First-principles data

- Mo (Im-3m, cubic), brittle cleavage along a (100) sheet of Au solutes occupying Mo lattice sites, 2.52 Au atoms/nm² (1 per 4 primitive surface cells), charge-neutral supercell, cleaved between atomic layers 1.58 Å apart: DFT (r2SCAN) (remark: this method missed its lab check; r2SCAN probably overstates the clean faces' magnetism) relaxed ΔW_sep per Au atom (bulk-to-surface E_seg, negative if embrittling) -2.77 eV, relative shift of the relaxed separation work from the pure-crystal value -16.4 %
- C-decorated bcc W Σ3(110) twist GB, 0.85 nm² per solute atom: RPBE (remark: only its sign in r2SCAN was checked against measurements) ΔW_sep per solute atom (Rice-Wang), as-cleaved solute site, negative for embrittlement -0.73 eV
- reaction HI* → H* + I* on Rh(111) precovered with 1.9 (Cp) per nm², slab cell with a surface area of 1.57 nm²: RPBE//rev-vdW-DF2 (remark: any barrier to entering the layer is left out; the saddle is mainly another motion than the bond's breaking) transition-state energy relative to the gas-phase reactant 0.19 eV
- reaction Ru(Me-amd)2(CO)2* → Ru(Me-amd)2(CO)* + CO* on Ru(0001) precovered with 4.4 C2H5 per nm², 1.59 nm² cell, Me-amd: N,N'-dimethylacetamidinate: RPBE//rev-vdW-DF2 (remark: the barrier may be too high, as the path starts above the reactants' lowest state; the layer rearranges into a higher form than its reference, and a lower one may exist; the search may have missed a lower arrangement of the layer) transition-state energy relative to the gas-phase reactant 3.16 eV
- HfSiO4 (I4_1/amd, tetragonal), N–Si defect pair (N_O–Si_Hf), charge -2, spin 1/2, about C1 symmetry, nucleus: O with 2 Si at 1.65 to 1.79 Å and 1 Hf at 2.22 Å, 1.79 Å from the atom with the most spin: hybrid DFT (HSE06) principal component of A(¹⁷O) with the smallest absolute value -13.0 MHz, ¹⁷O A-tensor eigenvalue of intermediate magnitude -13.3 MHz, ¹⁷O principal hyperfine coupling constant (largest in magnitude) -32.4 MHz, A_iso^core(¹⁷O) 4.65 MHz
- porous methylated silica glass (SiCOH) containing two CH3 groups per three Si (modeled by Si27C18O45H54), reaction Si-CH3 + CH3OH → Si-OCH3 + CH4 of one molecule with one Si-CH3 bond, site selected as typical, Si–C distance 1.84 Å, first shell of 3 O and 1 C for the attacked Si, 3 H and 1 Si for the leaving C, Si–C–neighbor angles 109°, 111°, 112°: r2SCAN on r2SCAN+rVV10 geometries (remark: the same calculation in r2SCAN+rVV10 missed its lab check on reaction energies; the glass is a bond-switching model) reaction energy (relative to the gas-phase molecule and pristine glass, by-product in the gas phase, negative if exothermic) -1.21 eV
- rhombohedral AlLaO3, Ag substitutional on Al (Ag_Al): hybrid DFT (HSE06) photoluminescence linewidth at room temperature for recombination of a valence-band hole with the defect in charge state -2 0.78 eV
- TaC (Fm-3m, cubic), one Br atom captured by the C monovacancy, Br coordination: 6 Ta + 12 C: DFT (r2SCAN) minimum Br-Ta distance 2.54 Å, minimum Br-C distance 3.15 Å, Br–vacancy distance (vacancy on the nearest ideal C site) 0.00 Å
- initially bare bixbyite Y2O3(111), after adsorbing 9.3 HCl per nm², 1.94 nm² cell: rev-vdW-DF2//r2SCAN+rVV10 (remark: a rebuilt layer, which a real surface needn't reach) vacuum level shift relative to the unmodified surface, referenced to the electrostatic potential deep in the slab 1.36 eV
- In-Zn-O in the amorphous phase (In:Zn at. ratio 5:1), O atom (bonded to 2 In and 2 Zn; 3.33 Å from the defect) at interstitial H (charge +1; as a hydroxyl; nearest metals In at 2.6 Å, In at 2.6 Å, In at 2.6 Å, In at 2.8 Å and Zn at 2.8 Å): DFT (r2SCAN) (remark: not checked against measurements; a learned potential made the glass; includes a lasting rearrangement of the glass; without the cell's charged background, about 0.2 eV higher per unit of positive charge; with the core hole its sign may differ) initial-state ΔBE(O 1s) vs. the O mean in the defect-free film -0.11 eV, initial-state O 1s core-level shift (CLS) from the same atom's binding energy in the pristine structure -0.05 eV
- TiSi2 (Fddd), Ir migration by the vacancy mechanism, starting from Ir on Si's site and a vacancy of Si, whose lowest pair has Ir moved to Ti's site, axes a < b < c: DFT (r2SCAN) net Bader charge of the Ir atom in the transition state -1.71 e, μ(Ir) at the transition state 0 μ_B, relaxation volume at the saddle point 4.2 Å3, shortest Ir-Si interatomic distance at the saddle point 2.35 Å, shortest Ir-Ti interatomic distance at the saddle point 2.55 Å
- Ga-Zn-O in the amorphous phase (Ga:Zn at. ratio 1:2), Ga atom (bonded to 5 O; 3.73 Å from the defect) at interstitial H (charge -1; as H on metal; nearest metals Zn at 1.6 Å, Ga at 2.9 Å, Zn at 3.0 Å, Zn at 3.2 Å and Ga at 3.4 Å): DFT (r2SCAN) (remark: such values missed their lab check; a learned potential made the glass; usually not the lowest form at this charge) C_Q(⁷¹Ga) 20.2 MHz, electric field gradient asymmetry parameter 0.63